Formula  Space group  Case  Method  Remark  Result
the reaction H2O* + O* → 2 OH* on Si-terminated NbSi2(10-12)  -  -  RPBE//rev-vdW-DF2  not checked against measurements; the surface itself rearranges  surface reaction energy ΔE, each adsorbate in its own cell -0.57 eV
L12 NbZn3  -  -  TASK  not checked against measurements  Fermi surface area (both spin channels included) 20.4 Å⁻²; mean Fermi velocity vF 6.85 ×10⁵ m/s; g(EF), electronic density of states per atom at the Fermi level 0.305 states/(eV atom)
layered hexagonal (held flat) GaN with La on 8.33% of the cation sites  -  clamped to the wurtzite phase's (0001) plane at +1% biaxial strain, one quasi-random Ga44La4N48 cell  HSE06 on r2SCAN+rVV10 geometries  not checked against measurements  valence-band maximum (VBM) position vs. that of the WZ film, with energies lined up at the anions 0.01 eV; conduction-band minimum (CBM) position vs. that of the WZ film, with energies lined up at the anions 0.11 eV
interstitial O near the interface of SiO2 on Si(001) under 1.5% biaxial compression  -  6.0 Å into the amorphous SiO2 from interface 1, bonded to 2 Si at charge 0, bonded to 2 Si at charge -2  HSE  one site in one model; the defect moves or rebonds away from this site; its depth differs with its charge  total spin magnetic moment (q = -2) 0.00 μB; nearest-neighbour distance of the O atom (O–Si), q = -2 1.596 Å; partial charge of the oxygen atom from intrinsic atomic orbitals, charge state -2 -0.93 e
a-In–Ga–Zn–O with cation ratio In:Ga:Zn = 5:1:3  -  In atom (with a share of the trapped electrons; neighbours O at 2.10, 2.23 and 2.26 Å; nearest metal Zn at 2.55 Å; 2.17 Å from the defect) at an O vacancy holding one H (charge -1; as H on metal; the missing O was bonded to 2 In, 1 Ga and 1 Zn; nearest metals Ga at 2.0 Å, In at 2.2 Å, In at 2.2 Å, Zn at 2.3 Å and In at 3.4 Å)  LAK ΔSCF on r2SCAN geometries  not checked against measurements; a learned potential made the glass; it may ionize in a larger cell; metals trap two of the electrons, and in HSE06 such forms are almost never as stable as charge +1; without the cell's charged background, about 0.2 eV higher per unit of positive charge  ΔEB(In 3d) with respect to the pristine-film In average -0.51 eV
clean Cu(111) surface  -  intact adsorbed thiophene, surface coverage 1.14 nm⁻²  r2SCAN on r2SCAN+rVV10 geometries  -  work function (WF) of the surface with the adsorbed species 3.84 eV
atomic Br on I-precovered Mo(110) (5.3 I/nm²)  -  periodic surface cell of 1.12 square nanometres  optB88-vdW//rev-vdW-DF2  the same calculation in rev-vdW-DF2 missed its lab check on clean surfaces; the layer rearranges into a higher form than its reference, and a lower one may exist  adsorption energy, with more negative values meaning stronger binding -3.28 eV; weakening of adsorption relative to the clean surface (positive if weaker) 0.74 eV
the reaction CCHCH2CCCHCHC* → CCH2CHC* + CCHCHC* on Rh(211)  -  -  RPBE//rev-vdW-DF2  not checked against measurements  surface reaction energy ΔE, each adsorbate in its own cell -0.09 eV
V_Si near the fully strained Si0.5Ge0.5/Si(001) heterointerface  -  Si0.5Ge0.5 side of interface 1, d = 0.7 Å, NN = 2 Ge + 2 Si  HSE  one site in one model  total spin magnetic moment (q = -2) 0.00 μB; shortest Si–Si internuclear distance across the vacancy with defect charge q = -2 2.67 Å
(111)-oriented CoSi2 with a bare surface ending in the atomic planes Si, Co, Si  -  surface Co atom (bonded to 7 Si, and to Cl and Mo of the adsorbate; 0.4 Å below the adsorbate-free surface's top heavy atom) beside reacted MoCl5 (split into Cl3Mo (on Co and Si), Cl (on Co and Si) and Cl (on Si)), surface coverage 0.91 nm⁻²  RPBE ΔSCF on r2SCAN+rVV10 geometries  its lab check passed, but had no case like this; other products may be lower  Co 2p3/2 BE shift from the substrate signal -0.17 eV
polar orthorhombic (Pca21) Hf0.5Zr0.5O2 with uncompensated vacancies on 6.25% of the O sites  -  stress-free, one quasi-random Hf16Zr16O60 cell, single domain, axis 1 the long one and 3 along the polarization as counted from fluorite  r2SCAN+rVV10  not checked against measurements  C11 376 GPa; C22 370 GPa; C33 309 GPa; C23 114 GPa; C13 110 GPa; C12 155 GPa
first transition state for hydrolysis of the Si-O bond of the SiO2 cluster model SiF3-OSiF3 in aqueous solution  -  3 further explicit waters, in pure water, associative path; at this point: Si-O forms  B3LYP-D4/C-PCM  -  Si–O(leaving group) distance 1.607 Å; imaginary-mode frequency νi (magnitude) 53 1/cm; Si···O distance for the bond being formed 2.546 Å; ∠(incoming group···central atom–leaving group) 78 deg
CH3OH adsorbate on ruthenium (0001) with ethylbenzene preadsorbed at an areal density of 1.3 nm⁻²  -  1.59 nm² cell, PhEt: ethylbenzene  optB88-vdW//rev-vdW-DF2  the same calculation in rev-vdW-DF2 missed its lab check on clean surfaces  adsorption energy, with more negative values meaning stronger binding -0.65 eV
Nb grown pseudomorphically on the clean MgO(100) surface  -  1 ML  r2SCAN+rVV10  -  work function 4.60 eV; min. distance, first deposited layer to substrate oxygen atoms 2.23 Å; first-layer Bader charge per atom -0.05 e; abs(ms) per atom in the topmost layer, Hirshfeld partitioning 0.49 μB; Ed − EF of the surface layer 0.64 eV
Al(N(CH3)2)(C2H5)2 adsorbed at the Al/Sc-terminated (111) face of Al3Sc  -  -  detailed balance with unit sticking on rev-vdW-DF2  this method missed its lab check on binding energies  log10 k_des (s⁻¹) at 200 °C 0.4; log10 k_des (s⁻¹) at 300 °C 3.7; log10 k_des (s⁻¹) at 400 °C 6.1
CuAl2  I4/mcm  F trapped at a vacancy of Al, F next to 2 Al, including the vacancy's formation, F taken from F2 gas, removed Al referred to the pure element  r2SCAN+rVV10 on rescaled r2SCAN geometries  not checked against measurements  energy of solution ΔE_sol (ZPE not included) -2.49 eV; heat of solution with the ZPE correction calculated in r2SCAN -2.47 eV
V_O near the interface of m-HfO2 (001) over amorphous SiO2  -  3.4 Å deep in the a-SiO2 layer measured from interface 1, bonded to 2 Si  HSE  one site in one model; this method missed its lab check  isotropic Si-29 hyperfine coupling constant of the atom with the largest spin density, charge state +1 -1108.8 MHz
reduced-density amorphous InGaZnO4 (ρ = 5.24 g cm⁻³)  -  In atom (with a share of the trapped electrons; neighbours O at 2.10, 2.25, 2.26 and 2.30 Å; nearest metal In at 2.74 Å; 1.98 Å from the defect) at an O vacancy holding one H (charge -1; as H on metal; the missing O was bonded to 2 In and 1 Ga; nearest metals In at 1.6 Å, In at 2.0 Å, In at 2.9 Å, In at 3.5 Å and Ga at 3.5 Å)  LAK ΔSCF on r2SCAN geometries  not checked against measurements; a learned potential made the glass; metals trap two of the electrons, and in HSE06 such forms are almost never as stable as charge +1; without the cell's charged background, about 0.2 eV higher per unit of positive charge  ΔEB(In 3d) with respect to the pristine-film In average -0.11 eV
ZrN  Fm-3m  free-standing 0.46 nm thick (100) film, 2 atomic layers, 300 K, current along [011]  r²SCAN  not checked against measurements  ballistic conductance per unit width 7.85 G₀/nm; ballistic conductance per unit cross-sectional area 1.33 ×10¹⁵ S/m²; Sharvin conductance per unit area relative to the bulk value 1.18; conductivity ratio σ/σ_bulk assuming equal, constant relaxation times 0.940
amorphous In-Ga-Zn oxide (In:Ga:Zn = 5:1:6)  -  Zn atom (bonded to 4 O; 3.35 Å from the defect) at an O vacancy holding one H (charge +1; as H on metal; the missing O was bonded to 1 In, 1 Ga and 1 Zn; nearest metals Zn at 1.8 Å, Ga at 2.0 Å, In at 2.7 Å, Zn at 3.3 Å and Zn at 3.4 Å)  r²SCAN  not checked against measurements; a learned potential made the glass; without the cell's charged background, about 0.2 eV higher per unit of positive charge; with the core hole its sign may differ  initial-state contribution to the Zn 1s binding energy shift from the average over Zn atoms in the defect-free film -0.14 eV; defect-induced initial-state shift in the Zn 1s binding energy of the same atom -0.25 eV
m-hafnium oxide  -  C_O–H_i complex, O site, CN = 3 (Hf), d_avg = 2.08 Å, M = 0 μB (q = +1), 1 μB (q = 0)  DD-r2SCAN  it has rearranged away from the named sites; a lower electronic state was found; one charge is never the lowest (negative U); the carrier changes its orbital on the way; one vibration describes it poorly; from an extrapolated curve; such barriers missed their lab check, and real ones can be far lower  classical activation energy for electron capture at charge +1, from the CC diagram 0.06 eV; Marcus barrier for conduction-band electron capture by the +1 charge state 0.00 eV
SiH2I on the silicon-terminated (021) surface of C49-phase TiSi2 (lattice parameters a < c < b)  -  -  rev-vdW-DF2  -  shortest Si(adsorbate)–Si(surface) bond length 2.30 Å; closest Si(ads)–Ti(surf) contact 2.88 Å; closest H(ads)–Ti(surf) contact 1.98 Å; longest Si–H bond in the adsorbed species 1.56 Å; intramolecular Si–I bond length of the adsorbed species 2.47 Å
m-Hf0.5Zr0.5O2 (100) slab in vacuum (P21/c, 6 cation layers)  -  Hf and Zr on alternating planes, each surface covered with 1 H2O per 27 Å² cell  one-shot HSE06 on r2SCAN+rVV10 orbitals and geometries  not checked against measurements; sensitive to the arrangement of H; the k-mesh can miss a band edge  EA (bulk band edge, mean of both faces) 2.20 eV
formation of Al* and H* from AlH* on an Al3Ta(110) slab with Al termination  -  -  harmonic transition-state theory on RPBE//rev-vdW-DF2  -  log10 of the forward rate constant in s⁻¹ at 200 °C 12.8; log10 of the forward rate constant in s⁻¹ at 300 °C 12.9; log10 of the forward rate constant in s⁻¹ at 400 °C 12.9; log10 of the site-normalized backward rate constant in s⁻¹ at unit coverages, 300 °C 11.7